When Cs₂TlScF₆ [Fm3̄m] is calculated with r2SCAN+rVV10, the formation energy per atom is -3.38 eV/atom. When OsO₂F [Cc] is calculated with r2SCAN+rVV10, the largest altermagnetic splitting between spin-up and spin-down bands is 0.38 eV, the mean altermagnetic band splitting is 0.091 eV and the energy of the lowest non-altermagnetic order relative to the lowest altermagnetic order is 58.5 meV per magnetic atom. We ran a learned potential (on structures that it relaxed and DFT didn't) on pyrite CuS₂ (ion: Cu, by: vacancy, directions: 1) and found that its Cu vacancy migration barrier along the lowest-energy path (machine-learning potential) is 1.46 eV. When CsAu₃Se₂ [P3̄m1] is calculated with DFT-HSE06, the calculated min. direct gap is 2.65 eV. In experiments on CuI (sphalerite, F-43m), the band gap is 2.95 eV (298 K, direct). We ran DFT-HSE06 on CuI [Pmm2] and found that its calculated min. direct gap is 1.09 eV. When SrRh₂P₂ [I4/mmm] is calculated with DFT-r2SCAN, the K0 is 94 GPa. We ran DFT-r2SCAN on Sc₂BC₂ [I4/mmm] and found that its cell volume per atom is 11.8 Å^3/atom. We ran DFT-HSE06 on Zr3I5Cl [P21/m] and found that its calculated min. direct gap is 0.85 eV. We ran r2SCAN+U on K₂Ni₂TeO₆ [Cmcm] and found that its magnetic moment is 0.00 μB/atom. When KBaTa₂O₆ [P4/mmm] is calculated with DFT-r2SCAN, the magnetic moment is 0.00 μB/atom. When Bi2O3 [Iba2] (element: O) is calculated with PBEsol, harmonic, the minimum PBEsol ω_opt at Γ (< 0 if imaginary) is 48 1/cm, the highest zone-centre vibrational frequency in PBEsol neglecting LO–TO splitting is 568 1/cm, the minimum phonon wavenumber over wave vectors that double the unit cell (DFT-PBEsol, negative when imaginary) is 19 1/cm, the PBEsol frequency of the most unstable phonon mode (negative, or 0 if no mode is unstable) is 0 1/cm, the maximum phonon frequency (PBEsol) is 569 1/cm and the centroid of the PBEsol phonon density of states is 260 1/cm. We ran r2SCAN+rVV10 on Li₅BO₄ [Pmmn] and found that its cell volume per atom is 7.9 Å^3/atom. We ran r2SCAN+rVV10 on Cm₃O₃(BO₃) [C2/m] and found that its maximum local magnetic moment is 6.35 Bohr magnetons, its magnetic polarization J is 0.00 T and its energy gain of the FM state over the most stable alternative spin configuration is -26 meV per magnetic atom. When Na₂NiPdF₆ [P2₁/c] is calculated with r2SCAN+U, the maximum local magnetic moment is 1.71 Bohr magnetons, the magnetic polarization J is 0.00 T and the energy gain of the FM state over the most stable alternative spin configuration is -76 meV per magnetic atom. When Li₂GeC₃Br₄ [P3m1] is calculated with r2SCAN+rVV10, the magnetic moment is 0.00 μB/atom. We ran r2SCAN+D4 on (AsHCl2)(PHCl2) [P1] and found that its cell volume per atom is 24.0 Å^3/atom.